Computed values

## clean GaAs(110), neutral Zn atom on Ga's site, 1.35 nm² cell
RPBE//r²SCAN+rVV10 results
remark: r2SCAN+rVV10 missed its lab check
segregation energy, 6th atomic layer → first (top) atomic layer (negative = favourable): 0.04 eV
E_seg(6→2), negative = favourable: 0.01 eV
ΔE_seg(L6→L3), negative for favourable segregation: 0.03 eV
segregation energy from the sixth to the fourth atomic layer, negative if favourable: 0.00 eV

## H-passivated Ge(110), neutral B atom on Ge's site, 1.36 nm² supercell
rev-vdW-DF2//r²SCAN+rVV10 results
remark: r2SCAN+rVV10 missed its lab check
segregation energy, 6th atomic layer → first (top) atomic layer (negative = favourable): -0.41 eV
E_seg(6→2), negative = favourable: -0.04 eV
ΔE_seg(L6→L3), negative for favourable segregation: 0.00 eV
segregation energy from the sixth to the fourth atomic layer, negative if favourable: -0.01 eV
segregation energy from the sixth atomic layer to the top atomic layer, with that site's H gone to the gas as ½ H2 (negative if favourable): 0.44 eV

## Cl-covered Si(110), neutral Ge atom on Si's site, 1.25 nm² cell
ωB97M-V//r²SCAN+rVV10 results
remark: r2SCAN+rVV10 missed its lab check; includes the strain of a crowded layer
segregation energy, 6th atomic layer → first (top) atomic layer (negative = favourable): 0.37 eV
E_seg(6→2), negative = favourable: -0.03 eV
ΔE_seg(L6→L3), negative for favourable segregation: 0.00 eV
segregation energy from the sixth to the fourth atomic layer, negative if favourable: 0.00 eV